At the r²SCAN with HSE06's opening level, amorphous SiO$_{2}$/largely crystalline HfO$_{2}$ with a layer of Ga-Ti oxide containing 75% Ga and 25% Ti (remark: a learned potential made the glass) shows a theoretical energy gap of the slab of 4.525 eV. According to r²SCAN+rVV10, cubic YN(100)/tetragonal CaHI(001) has a W$_{sep}$ of 0.30 J/m2, a shortest film–substrate distance of 3.62 Å and an interface dipole potential of 0.17 eV. At the r²SCAN+rVV10 with HSE06 band edges level, rhombohedral Al$_{2}$O$_{3}$(01-12)/tetragonal HgCdTe$_{2}$(100) [zincblende (110)] shows a band offset VBM(Al$_{2}$O$_{3}$) − VBM(HgCdTe$_{2}$) of -3.11 eV and a band offset CBM(Al$_{2}$O$_{3}$) − CBM(HgCdTe$_{2}$) of 4.65 eV. At the r²SCAN level, largely disordered AlLu on amorphous Al2O3 with 4.5 O/nm² between them (remark: a learned potential made the glass; this method failed its lab check) shows an effective gate work function φ$_{m}$,eff of 3.067 eV. According to r²SCAN+rVV10 with HSE06 band edges, mullite-type Bi$_{2}$Al$_{4}$O$_{9}$(010)/cubic ZnSe(110) has a band offset VBM(Bi$_{2}$Al$_{4}$O$_{9}$) − VBM(ZnSe) of -1.61 eV and a band offset CBM(Bi$_{2}$Al$_{4}$O$_{9}$) − CBM(ZnSe) of -0.09 eV. At the r²SCAN+rVV10 level, orthorhombic LaGaO$_{3}$(001)/tetragonal Si$_{3}$Ge(112) [diamond structure (110)] shows a W$_{sep}$ of 1.91 J/m2, a shortest film–substrate distance of 1.75 Å and an interface dipole potential of -2.15 eV. According to r²SCAN+rVV10, hexagonal perovskite Ba$_{5}$Ta$_{4}$O$_{15}$(0001)/cubic Rb$_{2}$Se(111) has a W$_{sep}$ of 0.95 J/m2, a shortest film–substrate distance of 2.84 Å and an interface dipole potential of -0.03 eV. At the r²SCAN level, crystalline Ni$_{3}$V in contact with a-HfO$_{2}$ (remark: a learned potential made the glass; this method failed its lab check) shows an effective gate work function φ$_{m}$,eff of 4.390 eV. According to r²SCAN+rVV10 with HSE06 band edges, cubic ZrO$_{2}$(111)/rhombohedral AgScO$_{2}$(0001) has a band offset VBM(ZrO$_{2}$) − VBM(AgScO$_{2}$) of -3.14 eV and a band offset CBM(ZrO$_{2}$) − CBM(AgScO$_{2}$) of -1.67 eV. At the r²SCAN level, Mo2S3 on AlN(10-10) shows an areal energy density of the interface of 1.82 J/m2. At the r²SCAN level, Ta$_{5}$B$_{6}$/SiGe(110) shows an areal energy density of the interface of 1.46 J/m2. According to r²SCAN with HSE06 band edges, MgRh/CdS(10-10) (remark: this method failed its lab check) has an n-type Schottky barrier height of 0.09 eV and a p-type Schottky barrier height of 2.07 eV. According to a dielectric-dependent hybrid with spin–orbit coupling, SrSnO3/PbZr0.25Hf0.75O3 on PbZr0.25Hf0.75O3(001) (remark: this method failed a lab check: barrier for electrons) has a band offset CBM(PbZr$_{0.25}$Hf$_{0.75}$O$_{3}$) − CBM(SrSnO$_{3}$) of 0.898 eV. According to r²SCAN with HSE06 band edges, Ag on 4H-SiC(0001) (remark: this method failed its lab check) has an n-type Schottky barrier height of 1.76 eV and a p-type Schottky barrier height of 1.38 eV. Measurements on Ag on SiC (6H) find a Schottky barrier for electrons of 1.45 eV (single crystal, n-type, terraced surface) and a Schottky barrier for holes of 1.15 eV (p-type, photoresponse). According to r²SCAN with HSE06 band edges, Ta2Co on Si(111) (remark: this method failed its lab check) has an n-type Schottky barrier height of 0.63 eV and a p-type Schottky barrier height of 0.49 eV. At the r²SCAN+rVV10 level, monoclinic AlGa$_{3}$N$_{4}$(010) [wurtzite (11-20)]/tetragonal XeIF$_{7}$(001) shows a W$_{sep}$ of 0.19 J/m2, a shortest film–substrate distance of 1.92 Å and an interface dipole potential of -0.34 eV.